First-principles data

wurtzite MgTe, (11$\bar{2}$0) biaxial strain, ε = +2%
functional: PBE
energy difference ΔE with respect to the unstrained lattice: 4.526 meV per atom
mean in-plane stress (negative in compression): 1.073 GPa

zinc-blende SiGe
functional: optB88-vdW
Voigt–Reuss–Hill shear modulus: 55.94 GPa
VRH Young's modulus: 132.9 GPa
structural energy difference relative to the Cm form: 20.02 meV per atom
Hill-averaged Poisson ratio: 0.188
Vickers hardness (empirical model): 8.447 GPa

β-HgS
functional: r2SCAN
remark: doubtful
mass density: 7.415 g/cm³
experiment: density = 7.73 g/cm³ (cubic, black, 293 K)

PtNiSi in P6$_3$/mmc
functional: PET-OMat-S (machine-learned potential)
E$_f$: -0.5 eV/atom

CuAu-ordered InGaP2 in P-4m2, -0.75% uniaxial strain along [110]
functional: PBEsol
energy difference ΔE with respect to the unstrained lattice: 0.305 meV per atom
uniaxial stress (tension positive): -0.534 GPa

SiO$_2$ in P6$_2$22, uniaxial strain ∥ [1$\bar{1}$00]: -1.2%
functional: non-SCC DFTB (tight binding)
energy difference ΔE with respect to the unstrained lattice: 0.713 meV per atom
uniaxial stress (tension positive): -1.450 GPa

NaTiSSe in Pmm2, (001) biaxial strain, ε = +1%
functional: PET-OMat-S (machine-learned potential)
mean atomic volume: 27 A^3/atom

Cd5ZnS6 in P3m1, +1% biaxial strain in the (0001) plane
functional: PBEsol
remark: doubtful
average high-frequency dielectric constant: 6.254
isotropically averaged refractive index n(λ → ∞): 2.501

Ge$_2$SSe, freestanding sheet, uniaxially strained in-plane by +0.5%, normal to a shortest lattice vector
functional: HSE06@PBE
electron affinity: 3.0 eV

TaZn$_2$ in Fd$\bar{3}$m, constrained to the HfZn$_2$ lattice
functional: r2SCAN+SOC
bulk modulus B$_0$: 104 GPa

HgBa$_2$CoO$_4$ in P4/mmm, uniaxial strain ∥ [100]: -0.75%
functional: PET-OMat-S (machine-learned potential)
energy difference ΔE with respect to the unstrained lattice: 0.294 meV per atom
uniaxial stress (tension positive): -0.639 GPa

KCrGe3O8 in P-1
functional: PBE+U
E$_f$: -2.1 eV/atom

La2NiSiO6 in P-1
functional: HSEsol
magnetization M: 0.2 μB/atom

ScInSi$_2$O$_7$ in C2
functional: MACE-MPA-0 (machine-learned potential)
E$_f$: -2.9 eV/atom

Li$_3$P in Fm$\bar{3}$m
functional: GW (G₀W₀@PBE)
calculated band gap E$_g$: 2.3 eV

W$_2$SSe$_3$ in P$\bar{3}$m1, P = 0.5 GPa
functional: PBE+D3(BJ)
calculated minimum direct band gap: 0.985 eV

RbOs2S6 in Fd-3m
functional: r2SCAN
electronic DOS in a window of about ±0.4 eV centered on the Fermi energy: 0.883 states/eV per atom

BiSbTe$_3$ in R3m
functional: PET-MAD-S 1.6+D3(BJ) (machine-learned potential)
E$_f$: -0.2 eV/atom

CdO in R$\bar{3}$m, constrained to the MnO lattice
functional: PBEsol
average nearest-neighbor distance: 2.184 Å
mean distance d$_{avg}$ of the 6 nearest atoms from the Cd site: 2.184 Å

InGaCuO$_4$ in R3m
functional: PBE
remark: without LO-TO splitting
highest optical phonon frequency at Γ: 600 cm⁻¹

Nb$_2$Si$_3$C$_3$Sn$_2$ in P3m1
functional: LDA
electronic DOS in a window of about ±0.2 eV centered on the Fermi energy: 0.698 states/eV per atom

Ge$_2$SbGaTe$_5$ in P3m1, (0001) biaxial strain, ε = +1%
functional: rev-vdW-DF2
out-of-plane strain ε$_⊥$ for the (0001) orientation: -1.163 %

Pb$_2$TiSnO$_6$ in P4/mmm
functional: PBE
E$_f$: -1.8 eV/atom

Hf$_2$CN in C2/m, uniaxial strain ∥ [100]: -3%
functional: PBE
electronic DOS in a window of about ±0.4 eV centered on the Fermi energy: 0.203 states/eV per atom